At the r²SCAN level, 3C-SiC (F-43m) with Tl on 1.56% of the C sites (7.6×10²⁰ cm⁻³) (periodic array of neutral dopants, at the undoped r2SCAN lattice, site symmetry -43m) (remark: not checked against measurements) shows an average bond length around Tl of 2.297 Å, a shift of Tl away from its nominal lattice site of 0.00 Å, a supercell magnetic moment per dopant atom of 1.07 μ_B and a mean NN distance d_NN of the replaced atom (undoped host) of 1.887 Å.